Relaxed structures from a DFT study of the etch step (*Si)SiH3 → *SiH + SiH2(g) (SiH2 leaving; once the site has reacted with 2 H2) on Si0.5Ge0.5(100)-(2×1), with one H on each dimer atom

They can include metastable forms, forms that only their symmetry keeps from distorting, and reference structures, such as a clean host or a free molecule. Many lattices were held, and may come from another functional. Learned potentials proposed many of the starting structures, and made any amorphous part.

A slab (28 Ge, 26 H and 27 Si atoms), relaxed in r2SCAN+rVV10 with the first 32 atoms held:
81
Lattice="11.0667 0 0 0 11.0667 0 0 0 25" pbc="T T F"
H 3.598 0.842 6.015
H 9.121 0.841 6.006
H 4.704 1.916 6.021
H 10.257 1.954 6.036
H 0.807 3.582 6.037
H 6.372 3.599 6.017
H 1.93 4.685 6.029
H 7.483 4.721 6.046
H 9.133 6.326 6.044
H 3.584 6.371 6
H 4.724 7.488 6.036
H 10.237 7.505 6.044
H 0.831 9.102 6.049
H 6.342 9.119 6.042
H 1.928 10.234 6.017
H 7.467 10.225 6.018
Ge 2.767 0 6.959
Ge 8.3 0 6.959
Si 0 2.767 6.959
Ge 5.533 2.767 6.959
Ge 2.767 5.533 6.959
Si 8.3 5.533 6.959
Si 0 8.3 6.959
Si 5.533 8.3 6.959
Si 1.383 1.383 8.343
Ge 6.917 1.383 8.343
Si 4.15 4.15 8.343
Ge 9.683 4.15 8.343
Si 1.383 6.917 8.343
Si 6.917 6.917 8.343
Ge 4.15 9.683 8.343
Ge 9.683 9.683 8.343
Si 2.728 2.794 9.674
Si 0.046 5.531 9.704
Ge 5.53 5.537 9.724
Si 8.272 8.295 9.692
Si 5.537 11.05 9.72
Ge 11.063 0.045 9.767
Ge 8.338 2.733 9.791
Ge 2.749 8.281 9.752
Ge 4.095 1.362 11.026
Ge 9.69 6.925 11.034
Si 1.367 4.134 11.097
Si 6.937 4.161 11.053
Si 1.391 9.707 11.076
Ge 6.91 9.666 11.144
Si 9.721 1.394 11.245
Ge 4.158 6.922 11.231
Ge 5.535 2.777 12.364
Si 8.276 5.538 12.356
Ge 0.016 8.364 12.449
Si 2.736 11.023 12.425
Si 0.049 2.798 12.548
Ge 2.715 5.472 12.6
Si 5.559 8.312 12.627
Ge 8.317 11.048 12.631
Si 1.495 1.398 13.812
Ge 9.63 4.231 13.846
Si 6.962 6.804 13.834
Ge 6.824 1.435 13.933
Ge 4.233 4.086 13.944
Si 9.653 9.55 13.942
Si 4.118 9.75 13.859
Ge 1.303 6.945 13.956
H 0.636 0.607 14.729
H 10.443 10.32 14.936
Si 5 0.458 15.128
Si 6.059 5.067 15.116
Ge 8.738 7.71 15.14
Ge 3.292 2.21 15.162
Ge 7.778 3.316 15.163
Si 10.513 6.027 15.153
Ge 2.736 8.405 15.27
H 3.627 7.559 16.206
H 1.86 9.309 16.164
H 5.36 0.054 16.519
H 5.722 5.487 16.507
H 10.84 5.615 16.549
H 2.85 2.556 16.6
H 8.191 2.973 16.614
H 8.306 8.092 16.572

A slab (28 Ge, 26 H and 27 Si atoms), relaxed in r2SCAN+rVV10 with the first 32 atoms held:
81
Lattice="11.0667 0 0 0 11.0667 0 0 0 25" pbc="T T F"
H 3.598 0.842 6.015
H 9.121 0.841 6.006
H 4.704 1.916 6.021
H 10.257 1.954 6.036
H 0.807 3.582 6.037
H 6.372 3.599 6.017
H 1.93 4.685 6.029
H 7.483 4.721 6.046
H 9.133 6.326 6.044
H 3.584 6.371 6
H 4.724 7.488 6.036
H 10.237 7.505 6.044
H 0.831 9.102 6.049
H 6.342 9.119 6.042
H 1.928 10.234 6.017
H 7.467 10.225 6.018
Ge 2.767 0 6.959
Ge 8.3 0 6.959
Si 0 2.767 6.959
Ge 5.533 2.767 6.959
Ge 2.767 5.533 6.959
Si 8.3 5.533 6.959
Si 0 8.3 6.959
Si 5.533 8.3 6.959
Si 1.383 1.383 8.343
Ge 6.917 1.383 8.343
Si 4.15 4.15 8.343
Ge 9.683 4.15 8.343
Si 1.383 6.917 8.343
Si 6.917 6.917 8.343
Ge 4.15 9.683 8.343
Ge 9.683 9.683 8.343
Si 2.729 2.793 9.674
Si 0.046 5.532 9.704
Ge 5.529 5.538 9.724
Si 8.273 8.295 9.691
Si 5.538 11.05 9.718
Ge 11.063 0.046 9.767
Ge 8.338 2.733 9.791
Ge 2.749 8.281 9.751
Ge 4.099 1.363 11.024
Ge 9.692 6.928 11.036
Si 1.367 4.133 11.096
Si 6.938 4.163 11.052
Si 1.392 9.709 11.075
Ge 6.91 9.666 11.142
Si 9.721 1.394 11.245
Ge 4.157 6.923 11.231
Ge 5.536 2.781 12.363
Si 8.278 5.539 12.355
Si 2.738 11.027 12.422
Si 0.048 2.799 12.549
Ge 0.019 8.368 12.452
Ge 2.714 5.471 12.597
Si 5.56 8.313 12.624
Ge 8.315 11.049 12.629
Si 1.495 1.397 13.81
Ge 9.63 4.233 13.847
Si 6.962 6.804 13.831
Ge 6.823 1.437 13.93
Ge 4.23 4.086 13.943
Si 9.65 9.551 13.941
Si 4.12 9.753 13.853
Ge 1.305 6.945 13.955
H 0.641 0.595 14.722
H 10.431 10.327 14.937
Si 5.001 0.458 15.125
Si 6.056 5.068 15.113
Ge 8.737 7.71 15.139
Ge 3.291 2.208 15.162
Ge 7.776 3.318 15.162
Si 10.514 6.029 15.153
Ge 2.756 8.391 15.265
H 3.668 7.532 16.168
H 1.898 9.276 16.193
H 5.362 0.054 16.515
H 5.72 5.49 16.504
H 10.842 5.617 16.549
H 2.85 2.555 16.599
H 8.188 2.972 16.612
H 8.304 8.088 16.571
